First-principles data

1. Sr3Au4Cu2 (C2/m), (001) surface, 8.4 Å film: HSE06 work function φ 3.05 eV
2. orthorhombic La3NiPt3(100) slab (Imm2), slab thickness = 4.0 Å: r2SCAN nearest-neighbor distance averaged over all atoms 2.710 Å, vertical distance between the film's topmost and bottommost nuclei 3.035 Å, minimum distance between any two atoms 2.559 Å
3. Zr2TiGeO8 (Cmmm), S substituting for O (next to 1 Ge and 2 Zr), 1 in 32: LDA calculated largest gap near EF 0.934 eV, calculated energy gap between occupied and unoccupied states 0.934 eV
4. tetragonal Co3Fe2Pd3 (P-4m2): r2SCAN average DOS within approximately ±0.4 eV of the Fermi level 0.624 states/eV per atom, DOS spin polarization near EF -59.63 %, maximum spin magnetic moment on a single atom 3.355 Bohr magnetons
5. α-quartz GeO2 (P3121), Li substituting for Ge, 1 in 9: PBEsol total magnetization of the cell 3 Bohr magnetons, maximum spin magnetic moment on a single atom 0.698 Bohr magnetons
6. trigonal ordered In0.25Al0.75P0.25As0.75 (P3m1), substitutional selenium on the phosphorus site (Se(P)) (next to 3 Al and 1 In), site fraction 1/6: PBEsol substitutional energy 0.49 eV
7. trigonal CsNO2 (cesium nitrite) (P3121), substitutional germanium on the nitrogen site (Ge(N)), 16.7% Ge doping: mBJ total magnetization of the cell 1 Bohr magnetons, maximum spin magnetic moment on a single atom 0.282 Bohr magnetons
8. trigonal ordered Cs0.5Rb0.5CdSb (P-3m1), substitutional germanium on the antimony site (Ge(Sb)), site fraction 1/8: r2SCAN (remark: doubtful: the moment doesn't fit the electron count, so bands are partly filled on this k-mesh) total magnetization of the cell 0.556 Bohr magnetons, maximum spin magnetic moment on a single atom 0.186 Bohr magnetons
9. monoclinic Ag2CuNi5Ru4 (Cm): PBEsol average DOS within approximately ±0.4 eV of the Fermi level 1.449 states/eV per atom, DOS spin polarization near EF -3.48 %, maximum spin magnetic moment on a single atom 0.510 Bohr magnetons, mixing energy relative to Ru2AgCu3 and Ru2AgNi3 in the Amm2 structure 6.364 meV per atom
10. Cu2SnS3 (Cm): r2SCAN unit-cell edge length a 6.633 Å, b 11.49 Å, c-axis length 3.876 Å, ρ 4.739 g/cm^3, nearest-neighbor distance averaged over all atoms 2.317 Å, mean separation ⟨d⟩ between tin and its 4 closest neighbors 2.461 Å; vs experiment: Cu2SnS3 (ZnS type, F-43m): density = 4.74 g/cm³ (X-ray)
11. rhombohedral O2ScY(10-10) slab (R-3m), slab thickness = 10.2 Å: HSE12s work function φ 2.75 eV
12. rhombohedral BaLi2Mg2Si2 (R-3m), substitutional gold on the lithium site (Au(Li)), site fraction 1/14: BLYP average DOS within approximately ±0.4 eV of the Fermi level 0.166 states/eV per atom